Computed values

Crystal; Symmetry; Functional; Result
tetragonal CdNaCsS2; No. 119; DFT-PBEsol; n_avg (long-wavelength limit, mean over directions) 2.185
tetragonal CdBe4S5; No. 119; DFT-PBEsol; "n_avg (long-wavelength limit, mean over directions) 2.383; birefringence (n_e − n_o) 0.057"